[LAK + Boltzmann transport with a constant relaxation time] TiIrSi in Pnma, r2SCAN structure, axes b < a < c (remark: the same calculation in r2SCAN missed its lab check on Hall coefficients for a constant mean free path; a component's sign depends on the scattering that is assumed): ordinary Hall coefficient R_0 at 295 K in a weak field parallel to a (negative for electron-like carriers) = -1.50 ×10⁻¹⁰ m³/C, ordinary Hall effect (OHE) coefficient in a weak b-axis magnetic field at 295 K (negative for electrons) = -1.67 ×10⁻¹⁰ m³/C, ordinary Hall coefficient R_0 in the low-field limit (T = 295 K, H ∥ c, negative for electrons) = -1.15 ×10⁻¹⁰ m³/C, ordinary R_H at 295 K (low-field limit, directional average, negative if electron-like) = -1.44 ×10⁻¹⁰ m³/C